{"compound": "Co6HfAs4", "space_group": "P-6m2", "method": "PBEsol+DMFT", "max. long-lived d moment (PM state) [Bohr magnetons]": 0.213, "largest unscreened (instantaneous) d-shell local moment [Bohr magnetons]": 1.394}
{"compound": "Ga7P2As5", "space_group": "Cm", "method": "r²SCAN", "unit cell dimension a [Å]": 17.26, "lattice parameter b [Å]": 3.965, "c lattice constant [Å]": 9.702}
{"compound": "Hf9TaNb2O3", "space_group": "P-3m1", "method": "PBEsol", "average volume per atom [Å^3/atom]": 17.1}
{"compound": "PtCoGe2", "space_group": "P21/m", "system": "neutral cobalt-on-platinum antisite (Co(Pt)), 32-atom simulation cell", "method": "r²SCAN", "DOS near EF (about ±0.4 eV) [states/eV per atom]": 0.329}